Cs3BO3 in P63/m was studied in r²SCAN, where its mass per unit volume equals 3.656 g cm⁻³, its mean NN distance equals 2.049 Å, its lattice parameter along the a axis equals 10.59 Å, its unit-cell edge length c equals 4.276 Å and its mean bond length between the Cs site and its 3 nearest neighbours equals 2.981 Å.
GaInS2Se in Cmc21 was studied in LDA, where its softest optical mode frequency at q = 0 (negative if unstable) equals 36.34 cm-1.